Computed values

Formula	System	Method	Remark	Adsorption energy for molecular (undissociated) adsorption, negative if favorable [eV]
OH-terminated amorphous SiO2 (4.1 OH nm⁻²)	(dimethylamino)dimethyl(octyl)silane adsorbed, 2.90 nm² cell	r2SCAN+rVV10	not checked against measurements; crowded by its periodic images; one patch of a glass that a learned potential made; the slab has a lower form	-1.35